DFT results

[r2SCAN] In at the Σ5 (310)[001] symmetric tilt grain boundary in fcc Cu, substituting on the most compressed Cu site, one solute atom per 0.81 nm² (remark: this method missed its lab check): ΔE_seg (bulk Cu substitutional reference, negative = exothermic segregation) = -0.25 eV